Computed values

Crystal & Symmetry & System & Theory & Result & measured \\
\hline
O4 Pb3 & No. 55 & under an applied pressure of 6 GPa & HSE06 & calculated smallest direct gap 2.014 eV; hole mass (harmonic mean over directions) 0.347 m_e & - \\
K4 Nb1 O12 Ta3 & No. 229 & -2% (111) biaxial strain & HSE06 & calculated smallest direct gap 3.369 eV; energy relative to the unstrained cell 12.99 meV/atom; mean in-plane stress, positive in tension -8.082 GPa & - \\
Ba1 O8 Se2 Tl2 & No. 166 & - & HSE06 & calculated smallest direct gap 5.684 eV & - \\
GaAl3PAs3 & P3m1 & - & r2SCAN+D3(BJ) & calculated smallest direct gap 1.799 eV & - \\
rock-salt CaO & No. 225 & -1.2% (110) biaxial strain & HSE12 & calculated smallest direct gap 6.194 eV; hole mass (harmonic mean over directions) 0.833 m_e; energy relative to the unstrained cell 3.214 meV/atom; mean in-plane stress, positive in tension -3.172 GPa & unstrained CaO (NaCl structure, Fm-3m): smallest direct gap 6.88 eV (2 K, at X) \\
LaHfSbO6 & P312 & +0.5% biaxial strain in the (11-20) plane & MS1 & calculated smallest direct gap 3.946 eV & - \\
La2Y3LuO9 & P3m1 & -2.4% uniaxial strain along [0001] & HSE06@PBE & calculated smallest direct gap 5.666 eV & - \\
Pb2 Se1 Te3 Zn2 & No. 115 & - & HSEsol & calculated smallest direct gap 1.346 eV; hole mass (harmonic mean over directions) 0.414 m_e & - \\